Simulation summary

MgNiAs in P4/nmm, #129; r²SCAN; line resistivity at 8 nm linewidth and 300 K (square cross-section, r2SCAN) 47.5 μΩ·cm